First-principles data

Ta/Ir(111) (single adatom)
functional: r2SCAN+rVV10
distance to the nearest Ir atom (at its lowest site): 2.39 Å
height above the clean surface's outermost atom (at its lowest site): 1.82 Å
Bader charge (at its lowest site): 1.23 e
magnitude of its Hirshfeld spin moment (at its lowest site): 0.00 μB
energy in the hcp hollow less that in the fcc hollow: -0.282 eV

lone Ru adatom on Ru(0001) capped with one pseudomorphic Ir monolayer
functional: r2SCAN+rVV10
remark: functionals disagree on its spin; the added element's arrangement is assumed
distance to the nearest Ir atom (at its lowest site): 2.48 Å
height above the clean surface's outermost atom (at its lowest site): 1.92 Å
Bader charge (at its lowest site): 0.33 e
magnitude of its Hirshfeld spin moment (at its lowest site): 2.31 μB
energy in the hcp hollow less that in the fcc hollow: -0.134 eV